NaGd2AsS2 (space group P-3m1, #164)
functional: DFT (PBE)
formation energy: -1.74 eV/atom

CaPb(CO3)2 (space group R-3, #148)
functional: r2SCAN+rVV10
formation energy: -1.99 eV/atom